Computed values

* anatase-type zirconia: PET-OMat-S (machine-learned potential) energy relative to the P21/c phase 7.09 meV per atom